Simulation summary

PBEsol run on ScCoNiGe₂ (I-4m2) (remark: without LO-TO splitting) finished: top zone-centre optical mode = 304 cm-1
SevenNet-l3i5 (machine-learned potential) run on Ba2CuZn (P63/mmc) (remark: without LO-TO splitting) finished: top zone-centre optical mode = 161 cm-1
r2SCAN run on CoPd₄Al₅ (P4/mmm) (remark: without LO-TO splitting) finished: top zone-centre optical mode = 393 cm-1
PBEsol run on Sc2Zn3Al (P63/mmc) (remark: without LO-TO splitting) finished: top zone-centre optical mode = 333 cm-1
PBEsol run on RuCo₂Ag (P3m1) (remark: without LO-TO splitting) finished: top zone-centre optical mode = 313 cm-1
PBEsol run on FeCo₄Ga₅ (P4/mmm) (remark: without LO-TO splitting) finished: top zone-centre optical mode = 278 cm-1
MACE-MPA-0 (machine-learned potential) run on ScIn3GaN5 (Imm2) (remark: without LO-TO splitting) finished: top zone-centre optical mode = 606 cm-1
PBEsol run on Ti₂FeIr (P4/mmm) (remark: without LO-TO splitting) finished: top zone-centre optical mode = 358 cm-1
PBEsol run on Ca₂Sn₂AsP (P4mm) (remark: without LO-TO splitting) finished: top zone-centre optical mode = 333 cm-1
PET-OMAD-S (machine-learned potential) run on Ca₄Al₂N (I4₁/amd) (remark: without LO-TO splitting) finished: top zone-centre optical mode = 426 cm-1
PBEsol run on TaNbMoP₃ (Amm2) (remark: without LO-TO splitting) finished: top zone-centre optical mode = 417 cm-1
PBEsol run on Co₅Pt₂ (C2/m) (remark: without LO-TO splitting) finished: top zone-centre optical mode = 245 cm-1
PBEsol run on Sr₂CaIr (Pnma) (remark: without LO-TO splitting) finished: top zone-centre optical mode = 208 cm-1
PBEsol run on Y6Rh5Pd (Cmmm) (remark: without LO-TO splitting) finished: top zone-centre optical mode = 210 cm-1
EAM (force field) run on Co2Ni2Cu (P-3m1) (remark: without LO-TO splitting) finished: top zone-centre optical mode = 299 cm-1
PET-OMAD-S (machine-learned potential) run on Nb4InB2P (P-6m2) (remark: without LO-TO splitting) finished: top zone-centre optical mode = 636 cm-1